Simulation summary

PtCd2Zn (space group P4/mmm), +2% uniaxial strain along [001] by DFT-PBEsol (remark: doubtful) => strain energy 1.681 meV per atom, applied uniaxial stress (σ > 0 for tension) 1.821 GPa
ordered Sc₀.₈In₀.₂N (space group C2/m), -1% uniaxial strain along [100] by DFT-PBEsol => strain energy 1.365 meV per atom, applied uniaxial stress (σ > 0 for tension) -3.672 GPa
ordered Si₂.₅Ge₀.₅N₄ (space group Pm), +1.5% uniaxial strain along [100] by PET-MAD-S 1.6 (machine-learned potential) => strain energy 2.016 meV per atom, applied uniaxial stress (σ > 0 for tension) 4.097 GPa
CoNi₃Si₈ (space group Pm3̄m), +0.75% biaxial strain in the (001) plane by DFT-PBEsol => strain energy 1.021 meV per atom, mean in-plane stress σ∥ (positive = tensile) 1.745 GPa
TaNbP2 (space group P-6m2), +2.25% biaxial strain in the (0001) plane by PET-OMat-S (machine-learned potential) => strain energy 16.27 meV per atom, mean in-plane stress σ∥ (positive = tensile) 6.864 GPa
ordered CuIn₀.₅Ga₀.₅Se₂ (space group I4̄2m), +2.25% uniaxial strain along [001] by SevenNet-l3i5 (machine-learned potential) => strain energy 1.404 meV per atom, applied uniaxial stress (σ > 0 for tension) 0.869 GPa
rock-salt NaH, +2.4% uniaxial strain along [001], other dimensions held by DFT-PBEsol => strain energy 0.961 meV per atom, applied uniaxial stress (σ > 0 for tension) 1.030 GPa
Bi-IV (space group Cmce), -0.75% biaxial strain in the (100) plane by DFT-PBEsol (remark: doubtful) => strain energy 1.114 meV per atom
ordered WS₁.₇₅Te₀.₂₅ (space group P3m1), +3% uniaxial strain along [11-20], other dimensions held by PBE+D3(BJ) => strain energy 11.07 meV per atom, applied uniaxial stress (σ > 0 for tension) 6.393 GPa
A15 Nb3Pt (space group Pm-3n), +1% biaxial strain in the (001) plane by PET-OMat-S (machine-learned potential) => strain energy 4.450 meV per atom, mean in-plane stress σ∥ (positive = tensile) 4.033 GPa
rock-salt ZrAs, +0.5% biaxial strain in the (001) plane by DFT-PBE (remark: doubtful) => strain energy 0.763 meV per atom
Al₃P₂As (space group P3m1), +0.5% uniaxial strain along [0001] by DFT-PBE => strain energy 0.230 meV per atom, applied uniaxial stress (σ > 0 for tension) 0.685 GPa
6H-ZnS (space group P6₃mc), -1.5% biaxial strain in the (0001) plane by PET-OMat-S (machine-learned potential) => strain energy 4.313 meV per atom, mean in-plane stress σ∥ (positive = tensile) -2.290 GPa
alpha-GaN, -1.5% biaxial strain in the (11-20) plane by DFT-PBE => strain energy 6.938 meV per atom, mean in-plane stress σ∥ (positive = tensile) -5.435 GPa
ordered GeS₀.₅Te₀.₅ (space group Cm), -0.75% biaxial strain in the (100) plane by MACE-MPA-0 (machine-learned potential) => strain energy 0.589 meV per atom, mean in-plane stress σ∥ (positive = tensile) -0.500 GPa
millerite (NiS), +2% biaxial strain in the (0001) plane by PET-MAD-S 1.6 (machine-learned potential) => strain energy 6.799 meV per atom, mean in-plane stress σ∥ (positive = tensile) 3.744 GPa
Zr₂Al (space group I4/mcm), -0.5% biaxial strain in the (001) plane by SevenNet-l3i5 (machine-learned potential) => strain energy 0.388 meV per atom, mean in-plane stress σ∥ (positive = tensile) -0.588 GPa
t-HfO₂, -0.8% uniaxial strain along [100] by MACE-MPA-0 (machine-learned potential) => strain energy 0.421 meV per atom, applied uniaxial stress (σ > 0 for tension) -1.529 GPa
BaTiO3 (space group Amm2), +1.5% biaxial strain in the (001) plane by DFT-PBE => strain energy 5.129 meV per atom, mean in-plane stress σ∥ (positive = tensile) 4.179 GPa
SnGeSc2Sb2S8 (space group C222), +1.5% biaxial strain in the (001) plane by PET-OMat-S (machine-learned potential) => strain energy 2.811 meV per atom, mean in-plane stress σ∥ (positive = tensile) 1.279 GPa
MgPb (space group Pmma), +2% uniaxial strain along [010], other dimensions held by EAM (force field) (remark: doubtful: it relaxed to a cell whose proportions differ from the given one's by over 8%) => strain energy 1.914 meV per atom, applied uniaxial stress (σ > 0 for tension) 1.157 GPa
ordered Sn₀.₅Ge₀.₂₅Si₀.₂₅ (space group P4̄m2), -1.5% biaxial strain in the (001) plane by PET-OMat-S (machine-learned potential) => strain energy 3.446 meV per atom, mean in-plane stress σ∥ (positive = tensile) -1.294 GPa
ordered ZrSe₀.₅Te₁.₅ (space group P3m1), +1% biaxial strain in the (0001) plane, other dimensions held by DFT (LDA) => strain energy 2.308 meV per atom, mean in-plane stress σ∥ (positive = tensile) 1.299 GPa
HfSnO₄ (space group Cmmm), +3% biaxial strain in the (001) plane, other dimensions held by DFT-PBE => strain energy 24.97 meV per atom, mean in-plane stress σ∥ (positive = tensile) 9.616 GPa